First-principles data

formula	functional	interfacial energy per unit area (γ_int) [J m-2]
film of CuSe₂ on H-terminated diamond(100)	r2SCAN meta-GGA	0.34
CuGa2 on GaN(0001)	r2SCAN meta-GGA	0.90
film of Ti₂Ga₃ on ZnO(0001̄)	r2SCAN meta-GGA	-1.55
film of Sc₃In on AlN(0001̄)	r2SCAN meta-GGA	-0.36
IrSn on ZnTe(110)	r2SCAN meta-GGA	0.77
film of Hf on β-Ga₂O₃(010)	r2SCAN meta-GGA	-3.23
TaSi2 on Si(110), with segregated Mg	r2SCAN meta-GGA	1.50
film of CoSn₂ on Ga₂AsSb(001)	r2SCAN meta-GGA	0.58
film of NbIr₃ on AlGaN₂(101̄0)	r2SCAN meta-GGA	2.20
film of RhBi on ZnO(0001)	r2SCAN meta-GGA	1.26
film of Nb₃Sn on O-terminated diamond(111)	r2SCAN meta-GGA	-3.72
Y5Si3 on Si(001), with segregated Pd	r2SCAN meta-GGA	-0.04
film of LaCu₂ on GaAs(100)	r2SCAN meta-GGA	-1.34
film of ScPd₃ on AlN(0001)	r2SCAN meta-GGA	1.63
film of Cr₃Ge on InAlAs₂(001)	r2SCAN meta-GGA	1.72
film of V on InGaP₂(001)	r2SCAN meta-GGA	-0.47